Simulation summary

Q: What does r²SCAN+U give for CrFeZnO4 spinel (Imma, No. 74) (at 600 K)?
A: The median free path (heat carriers) is 81 nm, the median speed (heat carriers) is 3.6 km/s and the median lifetime (heat carriers) is 17 ps.

Q: What does HSE06 with spin–orbit coupling give for holes in Ti2HfN4 (Cmcm, No. 63)?
A: The Seebeck coefficient at 600 K (doping 1e+18 per cm³) is -11 μV/K, the Seebeck coefficient at 600 K (doping 1e+19 per cm³) is -8 μV/K, the Seebeck coefficient at 600 K (doping 1e+20 per cm³) is 27 μV/K and the Seebeck coefficient at 600 K (doping 1e+21 per cm³) is 61 μV/K.

Task: estimate the r²SCAN result for SrAu2S4O16 (Fddd, No. 70) (remark: without LO-TO splitting).
Answer: highest zone-center phonon 1376 cm-1

Task: estimate the r²SCAN result for Cr4AlMnS8 (F-43m, No. 216).
Answer: magnetic moment 0.57 μB/atom

Task: estimate the r²SCAN result for Ga(SO4)F (C2/c) (at 300 K).
Answer: frequency below which heat is carried in 100 nm grains (50%) 90 cm-1 and frequency below which heat is carried in 100 nm grains (90%) 265 cm-1

Q: What does r²SCAN give for tetragonal LaOF (at 300 K)?
A: The median free path (heat carriers) is 16 nm, the median speed (heat carriers) is 2.8 km/s and the median lifetime (heat carriers) is 5.6 ps.

Task: estimate the r²SCAN with spin–orbit coupling result for holes in Bi2Se2S (Immm, No. 71) (remark: The undoped crystal's own electrons and holes change the coefficient by 10 μV/K or more up to 10¹⁹ per cm³ at 300 K, up to 10²⁰ at 600 K and up to 10²⁰ at 900 K, and the second set's often at heavier doping and lower temperature too. Those values, of which some even have their sign reversed, hang on the gap, and on giving electrons and holes the same relaxation time. r2SCAN usually makes a gap too narrow. HSE06 gives these bands a gap of 0.10 eV).
Answer: highest power factor over relaxation time (300 K) 21 ×10¹⁰ W/(m K² s), highest power factor over relaxation time (600 K) 55 ×10¹⁰ W/(m K² s) and highest power factor over relaxation time (900 K) 76 ×10¹⁰ W/(m K² s)

Q: What does r²SCAN give for PrEr3S6 (P21/m) (at 300 K)?
A: The median free path (heat carriers) is 40 nm, the median speed (heat carriers) is 2.2 km/s and the median lifetime (heat carriers) is 18 ps.

Q: What does r²SCAN with spin–orbit coupling give for holes in La5O2NS4 (C2/m)?
A: The Seebeck coefficient at 600 K (doping 1e+18 per cm³) is 649 μV/K, the Seebeck coefficient at 600 K (doping 1e+19 per cm³) is 450 μV/K, the Seebeck coefficient at 600 K (doping 1e+20 per cm³) is 249 μV/K and the Seebeck coefficient at 600 K (doping 1e+21 per cm³) is 22 μV/K.

Task: estimate the r²SCAN result for BaSm2PdO5 (P4/mbm).
Answer: rms displacement along one axis at 0 K (Ba) 0.038 Å, rms displacement along one axis at 0 K (Sm) 0.031 Å, rms displacement along one axis at 0 K (Pd) 0.031 Å and rms displacement along one axis at 0 K (O) 0.060 Å

Task: estimate the r²SCAN+rVV10 result for BiLa3S6 (R-3, No. 148) (at 600 K).
Answer: frequency below which heat is carried in 100 nm grains (50%) 34 cm-1 and frequency below which heat is carried in 100 nm grains (90%) 102 cm-1

Task: estimate the r²SCAN result for YBiB2O6 (R-3, No. 148).
Answer: calculated least direct gap 4.44 eV and calculated band gap with spin-orbit coupling 3.50 eV

Task: estimate the r²SCAN+U result for TaMnBa2O6 (I4/mmm, No. 139).
Answer: rms displacement at 298 K (O, c) 0.087 Å and rms displacement at 298 K (O, perpendicular to c) 0.078 Å

Task: estimate the r²SCAN+rVV10 result for Ga2Se2S (I4_1md, No. 109) (at 600 K).
Answer: lattice thermal conductivity 1.2 W/(m K), isotopically pure lattice thermal conductivity 1.2 W/(m K), lattice thermal conductivity in 100 nm grains 0.94 W/(m K), lattice thermal diffusivity 0.81 mm²/s, isochoric heat capacity 1.51 MJ/(m³ K) and heat capacity weighted anharmonic linewidth percent of frequency 6.4

Task: estimate the r²SCAN result for HoTeO3Cl (Pnma, No. 62) (at 300 K).
Answer: median speed (heat carriers along the best direction) 2.0 km/s and median lifetime (heat carriers along the best direction) 4.9 ps

Task: estimate the r²SCAN and PBEsol+U result for stannite SnFeCu2S4.
Answer: static dielectric constant 13.4

Q: What does r²SCAN with spin–orbit coupling give for electrons in CaZn3C4O12 (R32, No. 155)?
A: The Seebeck coefficient at 300 K (doping 1e+18 per cm³) is -560 μV/K, the Seebeck coefficient at 300 K (doping 1e+19 per cm³) is -363 μV/K, the Seebeck coefficient at 300 K (doping 1e+20 per cm³) is -178 μV/K and the Seebeck coefficient at 300 K (doping 1e+21 per cm³) is -53 μV/K.

Task: estimate the r²SCAN result for RbCaN3H6 (C2/c, No. 15) (remark: has imaginary modes; without LO-TO splitting).
Answer: highest zone-center phonon 3494 cm-1

Q: What does r²SCAN+U give for V2GaO5 (C2/c, No. 15) (at 300 K)?
A: The frequency below which heat is carried (50%) is 93 cm-1 and the frequency below which heat is carried (90%) is 266 cm-1.

Q: What does r²SCAN+rVV10 give for Cd4CsAs3 (P4/mmm, No. 123) (remark: without LO-TO splitting)?
A: The highest zone-center phonon is 187 cm-1.

Task: estimate the r²SCAN+U result for CrSr3O5 (I4/mcm, No. 140) (remark: has imaginary modes).
Answer: most imaginary phonon frequency -120 cm-1, highest phonon frequency 816 cm-1 and highest longitudinal phonon frequency at gamma 811 cm-1

Q: What does r²SCAN give for Ta2Ca3O8 (Cmce, No. 64) (at 600 K)?
A: The lattice thermal conductivity (a) is 2.9 W/(m K), the lattice thermal conductivity (b) is 2.0 W/(m K) and the lattice thermal conductivity (c) is 2.5 W/(m K).

Task: estimate the r²SCAN result for Al2CuSi2O7F2 (Pnma, No. 62).
Answer: rms displacement at 298 K (Cu, a) 0.075 Å, rms displacement at 298 K (Cu, b) 0.055 Å, rms displacement at 298 K (Cu, c) 0.082 Å, rms displacement at 298 K (Al, a) 0.058 Å, rms displacement at 298 K (Al, b) 0.058 Å and rms displacement at 298 K (Al, c) 0.061 Å

Task: estimate the r²SCAN result for InY3O6 (Cmc2_1, No. 36).
Answer: strongest infrared line 298 cm-1, strongest infrared line's intensity 1574 km/mol, total infrared intensity 7833 km/mol and highest polar longitudinal frequency 659 cm-1